First-principles data

PBEsol on r2SCAN+rVV10 geometries gives an unsupported 6-cation-layer ZrO₂ (101) slab cleaved from the tetragonal P42/nmc phase (indexed on a 3.6 × 3.6 × 5.2 Å cell, with 2 H2O taken up on each face, doped with 2 Al for Zr and 1 O vacancy per 45 Å² cell, dopants in the second cation layer) (remark: not checked against measurements; includes a lasting rearrangement of the host; sensitive to the arrangement of H) a doping-induced change in the vacuum level difference (dopant-side surface minus opposite surface) of -0.86 eV. RPBE//r2SCAN+rVV10 gives F-terminated bixbyite Y₂O₃(111) (fluorinated, 3.1 bridging F nm⁻²) with an additional 3.1 HF nm⁻² adsorbed (periodic surface cell, 1.94 nm² in area) (remark: a rebuilt layer, which a real surface needn't reach) an E_vac(modified) − E_vac(unmodified), each relative to the potential deep in the slab of -1.01 eV. hybrid DFT (HSE06) gives a complex of a P dopant on a Si site and a Mg dopant on a Si site in α-quartz silica in P3₂21 (net magnetization 1 μB (q = +2), 0 μB (q = +1)) (remark: it has rearranged away from the named sites) a ΔQ (+2/+1) of 3.33 amu^½ Å and a max. atomic displacement, +2/+1 of 0.44 Å. HSE06 ΔSCF on r2SCAN+rVV10 geometries predicts that a C atom (bonded to H and 2 O, and to O of the surface) of intact adsorbed HCOOH on pristine (001) facet of m-HfO₂ (0.95 nm⁻² coverage) (remark: not checked against measurements; the surface is metastable, as it has a lower form; at best metastable, as a reacted form is lower; a bond of the surface opens) has a ΔBE(C 1s) vs. C bonded to H and 2 O in HCOOH(g) of -0.56 eV. HSE06-D3(BJ)//r2SCAN+rVV10 predicts that the etch step (*Ge)SiH(OH)2 + H2O(g) → *GeH + SiH(OH)3(g) (H2O breaking the last Si-Ge back bond) on H-terminated Ge(111) (one H per surface Ge atom) (simulation box with 1.25 nm² in-plane area) (remark: not checked against measurements) has an adsorption energy E_ads before reaction (negative = exothermic) of -0.40 eV, a net energy change from isolated reactants to isolated products of -0.54 eV, an adsorbed product complex energy with respect to the isolated reactants of -0.84 eV and an E_des of the gaseous product of 0.30 eV. hybrid DFT (HSE06) gives Cu in an interstitial position in alpha-alumina in R3̄c (spin-polarized, total moment 1 μB at charge state 0 and 0 μB at charge state -1, not the lowest-energy structure but a metastable one at charge state -1) (remark: one charge is never the lowest (negative U); such values missed their lab check) a spectral width of the emission at T = 0 K (h⁺ capture, initial q = -1) of 0.61 eV. optB88-vdW//rev-vdW-DF2 gives the reaction Ta((CH3)3CN)(N(CH3)2)3(NH2)* → Ta((CH3)3CN)(N(CH3)2)3* + NH2* on N-terminated ε-TaN(10-11) (remark: the same calculation in rev-vdW-DF2 missed its lab check) an activation energy from the adsorbed reactant of 0.23 eV. rev-vdW-DF2 predicts that AlH3Br adsorbed on Al-terminated D023-ZrAl3(110) (remark: this method missed its lab check; some starts fell apart, so it may be short-lived) has a formation energy, ΔE_form, using solid Al, HBr gas and H₂ gas as references of -2.39 eV. RPBE//rev-vdW-DF2 gives the reaction SiH2Cl2* → SiH2Cl* + Cl* on Ni/Si-terminated NiSi(111) precovered with 1.9 (EtCp) per nm² (1.54 nm² cell) (remark: only an estimate, as no saddle converged) a reverse barrier height, Eb,rev, from products at infinite separation on the surface of 1.60 eV. hybrid DFT (HSE06) gives a complex of H in an interstitial position and a Mn dopant on a Ga site in hexagonal gallium nitride (charge +1, spin 2, about Cs symmetry, nucleus: Ga with 4 N at 1.91 to 1.99 Å and 1 Mn at 2.72 Å, 2.72 Å from the atom with the most spin, mean of 2 alike) (remark: the isotropic part lacks core polarization) a ⁶⁹Ga principal hyperfine coupling constant (smallest in magnitude) of 6.37 MHz, a ⁶⁹Ga A-tensor eigenvalue of intermediate magnitude of 7.31 MHz and a gallium-69 hyperfine parameter along the principal axis of strongest coupling of 9.76 MHz. ωB97X-D3(BJ) predicts that gaseous BBr(OCH3)2 has a permanent electric dipole moment (μ) of 2.64 D. PBEsol ΔSCF on r2SCAN+rVV10 geometries predicts that a C atom (bonded to H, N and C, and to Ru of the surface; one of 2 alike) of intact adsorbed imidazole on clean (0001) surface of ruthenium (0.99 nm⁻² coverage) (remark: not checked against measurements) has a core-level C 1s binding-energy shift (relative to C bonded to H, C and N in gaseous imidazole, a mean over 2 such atoms, after adding the adsorbate-free surface's work function) of -0.95 eV. ωB97M-V/SMD//B3LYP-D4 with 12 explicit outer waters predicts that [Co(C₃H₄N₂)₂(H₂O)₄]³⁺(aq) (octahedral, singlet, ligand bound by 2 ring N, protonated at ring N ×2; ligand, in any protonation state: pyrazole) has a net IAO charge on the outer-sphere waters of 0.78 e. hybrid DFT (HSE06) predicts that an O-vacancy center plus extra F in the near-interface region of the Si₄O₅N₂/Si(001) structure (0.6 Å into the a-Si₄O₅N₂ from interface 1) (remark: one site in one model) has a net spin polarization N↑ − N↓ in charge state +1 of 0.00 μB, a shortest bond length of the F atom, to Si, charge state +1 of 1.600 Å and an IAO partial charge on F (charge state +1) of -0.54 e. LAK on r2SCAN geometries gives an O atom (bonded to 3 In and 1 Zn; 3.93 Å from the defect) at interstitial H (charge -1; as H on metal; nearest metals In at 1.8 Å, In at 1.9 Å, Zn at 2.9 Å, Zn at 3.0 Å and Zn at 3.2 Å) in a-In-Zn-O (cation ratio In:Zn = 1:1) (remark: such values missed their lab check; a learned potential made the glass; usually not the lowest form at this charge) an oxygen-17 quadrupolar coupling C_Q of 1.21 MHz. HSE06 on r2SCAN+rVV10 geometries gives wurtzite ZnS with 4.17% Ca on the cation sublattice (zero external stress, single Zn₄₆Ca₂S₄₈ SQS cell, concerted ferroelectric switching via layered hexagonal geometry) a theoretical E_gap (at the transition state) of 2.6 eV.